Simulation summary

We ran DFT (PBE) on a sheet of MoW2S3Se3 (remark: doubtful) and found that its E_vac − E_VBM is 5.86 eV.

We ran optB88-vdW on a 2D slab of SnSSe (remark: doubtful) and found that its E_vac − E_VBM is 6.52 eV.

We ran hybrid DFT (HSE06) on a 2D slab of Sc2SnSe4 (remark: doubtful) and found that its E_vac − E_VBM is 5.48 eV.

We ran PBEsol+D3(BJ) on a 2D slab of Sn2PNCl2 (remark: doubtful) and found that its E_vac − E_VBM is 5.74 eV.

We ran DFT (PBE) on a 2D slab of In2TeSe (remark: doubtful) and found that its E_vac − E_VBM is 5.45 eV.

When a sheet of BiSb3S3Te3 (+6% biaxial strain in its plane) is calculated with hybrid DFT (HSE06) (remark: doubtful), the E_vac − E_VBM is 5.53 eV.

We ran DFT (r2SCAN) on a 2D slab of ZrHfSe4 and found that its E_vac − E_VBM is 5.81 eV.

When a 2D slab of PtSnSe4 (+2% equibiaxial in-plane strain) is calculated with DFT (PBEsol), the E_vac − E_VBM is 5.58 eV.

When a sheet of Al6Se5S (+2% biaxial strain in its plane) is calculated with HSEsol, the E_vac − E_VBM is 6.43 eV.

We ran DFT (PBEsol) on a 2D slab of GaTe (-1% equibiaxial in-plane strain) and found that its E_vac − E_VBM is 5.36 eV.

We ran DFT (PBEsol) on a 2D slab of ZnSn3O4 (+3% equibiaxial in-plane strain) (remark: doubtful) and found that its E_vac − E_VBM is 5.20 eV.

We ran DFT (PBE) on a 2D slab of ScGe2SbS5 (uniaxial ε = -2% along the shortest lattice translation) (remark: doubtful) and found that its E_vac − E_VBM is 6.39 eV.

We ran DFT (LDA) on a 2D slab of GeSe and found that its E_vac − E_VBM is 4.39 eV.

We ran WC on a 2D slab of SnO (εyy = +4%, other strain components zero, y in-plane and ⊥ shortest lattice vector) and found that its E_vac − E_VBM is 5.47 eV.

We ran DFT (PBE) on a 2D slab of PtNiO4 (+2% equibiaxial in-plane strain) and found that its E_vac − E_VBM is 7.30 eV.

We ran HSE06@PBE on a 2D slab of InS (+6% equibiaxial in-plane strain) and found that its E_vac − E_VBM is 6.55 eV.